DFT results

Formula, System, Theory, Remark, a_iso(¹¹⁹Sn) [MHz], Anisotropic ¹¹⁹Sn hyperfine coupling constant b (A∥ = a + 2b) [MHz]
rutile SnO2, "point defect Fe_Sn, charge 0, spin 2, about D2h symmetry, nucleus: Sn with 6 O at 2.05 to 2.11 Å, 3.16 Å from the atom with the most spin, mean of 2 alike", r2SCAN on HSE06 geometries, the isotropic part lacks core polarization, -58.9, -2.65